Calculated properties

La3SnN [Pm-3m] / r2SCAN / density 6.83 g/cm³ / energy above competing phases -39 meV/atom / cohesive energy 5.11 eV/atom / states at Fermi level 0.63 per eV per atom
LiCaAs [No. 62] / GW (G0W0@r2SCAN) / calculated band gap 2.4 eV
MgIn2Se4 [P-42m] / r2SCAN / volume 29 Å³/atom
LiCa₂ScO₄ [No. 139] / r2SCAN / formation energy -3.2 eV/atom
PrReOsB₂ [No. 22] / r2SCAN / formation energy -0.3 eV/atom
Nd2Ti3O9 [C2/m] / r2SCAN (remark: without LO-TO splitting) / highest zone-center phonon frequency 885 cm-1
SrPtN [No. 123] / rev-vdW-DF2 / volume 19 Å³/atom
Rb3(PF6)2I [R-3c] / r2SCAN+rVV10 / energy above competing phases 14 meV/atom
Sr₂LaNbO₆ [No. 4] / r2SCAN / volume 15 Å³/atom
BiSbO₃ [No. 5] / r2SCAN+rVV10 / volume 17 Å³/atom
SeSBr₂ [No. 9] / r2SCAN+rVV10 / formation energy -0.1 eV/atom
ThUOs₄ [No. 216] / r2SCAN / net magnetic moment 0.4 μB/atom
Rb₄HCl₂ [No. 166] / r2SCAN+rVV10 / net magnetic moment 0.0 μB/atom
LiYF₄ (yttrium lithium fluoride) [No. 125] / r2SCAN / net magnetic moment 0.0 μB/atom
defect chalcopyrite zinc indium telluride / DD-r2SCANH with spin-orbit coupling / calculated band gap 1.6 eV; vs observed: band gap = 1.4 eV (indirect, photoconductivity)
Rh₆CdAs₄ [No. 187] / r2SCAN, from the optical spectrum / plasma energy of the free electrons 2.57 eV